First-principles data

[GGA-PBEsol] ordered In0.75Ga0.25As (P3m1, trigonal) (remark: doubtful: the cell and its end members may not have kept one structure): mixing energy relative to InAs and GaAs in the P63mc structure = 21.60 meV/atom